Calculated properties

DFT (PBE) run on Ni3PtGeSi3 (Pm, #6), uniaxial [001] strain of +1.5% finished: mean density of states in a window of roughly ±0.2 eV centred on EF = 0.351 states/eV per atom, E_strain = 1.333 meV/atom, uniaxial tensile stress (negative in compression) = 1.907 GPa
revPBE run on NiCoGeSi (P2_1, #4) finished: mean density of states in a window of roughly ±0.2 eV centred on EF = 0.475 states/eV per atom
optB86b-vdW run on Al6CuRu2 (C2/m, #12), 10 GPa finished: mean density of states in a window of roughly ±0.2 eV centred on EF = 0.205 states/eV per atom
AM05 run on CrN (P63/mmc), on the lattice of MoN finished: mean density of states in a window of roughly ±0.2 eV centred on EF = 0.958 states/eV per atom, mean Fermi speed = 2.854 10⁵ m/s, spin polarisation in the vicinity of the Fermi level = 16.80 %, largest atomic spin magnetic moment = 0.476 μ_B [lab value: unstrained CrN (phase not stated): ordered moment = 2.36 μB (for Cr, 4.2 K, low-temperature distorted phase, neutron diffraction)]
vdW-DF-cx run on GeSiCSn (R3m) finished: mean density of states in a window of roughly ±0.2 eV centred on EF = 0.360 states/eV per atom, mean Fermi speed = 8.322 10⁵ m/s
DFT (PBEsol) run on TiMn2AuO4 (Pmmm, #47) finished: mean density of states in a window of roughly ±0.2 eV centred on EF = 0.213 states/eV per atom, spin polarisation in the vicinity of the Fermi level = -64.19 %, largest atomic spin magnetic moment = 4.184 μ_B
PBE+SOC run on W2GeSi3 (Amm2, #38), (100)-plane biaxial strain: +3% finished: mean density of states in a window of roughly ±0.2 eV centred on EF = 0.158 states/eV per atom
DFT (PBEsol) run on ZnPb2S2Te (I4mm, #107), 6 GPa finished: mean density of states in a window of roughly ±0.2 eV centred on EF = 0.220 states/eV per atom
DFT (PBEsol) run on osmium monosilicide (Pm-3m, #221), [110], [001] shear strain component = +1.5% (remark: doubtful) finished: mean density of states in a window of roughly ±0.2 eV centred on EF = 0.145 states/eV per atom
DFT (LDA) run on HfTiSi2 (Cmmm), at 20 GPa finished: mean density of states in a window of roughly ±0.2 eV centred on EF = 0.437 states/eV per atom
DFT (LDA) run on Ta5NbN3 (Cm), +2% biaxial strain in the (001) plane finished: mean density of states in a window of roughly ±0.2 eV centred on EF = 0.362 states/eV per atom
DFT (r2SCAN) run on niobium monophosphide (P-6m2, #187) finished: mean density of states in a window of roughly ±0.2 eV centred on EF = 0.218 states/eV per atom, mean Fermi speed = 3.481 10⁵ m/s